First-principles data

Compound & Symmetry & Case & Method & Remark & Result \\
\hline
IrAl3(11-20) surface & R-3m & film thickness 5.8 Å & r2SCAN meta-GGA & doubtful & density of states within about 0.2 eV of the Fermi level 0.467 states/eV per atom \\
PdSe & P63/mmc & (10-10) surface, 9.9 Å film & DFT (PBEsol) & - & density of states within about 0.2 eV of the Fermi level 0.562 states/eV per atom \\
Pb & - & (0001)-oriented film, approximately 12 Å thick & revPBE & doubtful & density of states within about 0.2 eV of the Fermi level 0.584 states/eV per atom \\
MnFeAl2 & P4/mmm & (110) surface, 8.1 Å film & DFT (PBEsol) & - & density of states within about 0.2 eV of the Fermi level 0.898 states/eV per atom; spin polarisation near the Fermi level -52.86 %; largest spin moment on one atom 2.740 μB \\
orthorhombic FeB4(010) surface & - & film thickness 7.9 Å & WC & - & density of states within about 0.2 eV of the Fermi level 0.322 states/eV per atom; spin polarisation near the Fermi level -17.46 %; largest spin moment on one atom 0.477 μB \\
Sn2SSe2Te & Pm & - & DFT-LDA & - & density of states within about 0.2 eV of the Fermi level 0.128 states/eV per atom \\
ordered FeSe0.5Te0.5 & P4mm & two-dimensional structure, 1-layer-thick film & rev-vdW-DF2 & doubtful & density of states within about 0.2 eV of the Fermi level 0.487 states/eV per atom; spin polarisation near the Fermi level -32.32 % \\
CoNi6(100) surface & C2/m & film thickness 9.9 Å & vdW-DF & - & density of states within about 0.2 eV of the Fermi level 1.411 states/eV per atom; spin polarisation near the Fermi level -76.23 %; largest spin moment on one atom 1.663 μB \\
PtCu2Al2 & - & (001)-oriented film, approximately 13 Å in thickness, {110}-oriented in the parent tetragonal frame, cobalt in place of the outermost copper & DFT (PBE) & - & density of states within about 0.2 eV of the Fermi level 0.641 states/eV per atom; spin polarisation near the Fermi level -51.02 %; largest spin moment on one atom 0.932 μB \\
MnNiTe2(11-20) surface & R-3m & film thickness 3.8 Å & DFT (PBEsol) & doubtful & density of states within about 0.2 eV of the Fermi level 0.796 states/eV per atom; spin polarisation near the Fermi level 80.37 %; largest spin moment on one atom 3.829 μB \\
Ag3In & - & (111) film, about 10 Å thick, with Bi for the outermost In & DFT (PBEsol) & doubtful & density of states within about 0.2 eV of the Fermi level 0.318 states/eV per atom \\
Li4Mg2AuGa(11-20) surface & R3m & film thickness 9.2 Å & DFT (PBE) & doubtful & density of states within about 0.2 eV of the Fermi level 0.418 states/eV per atom \\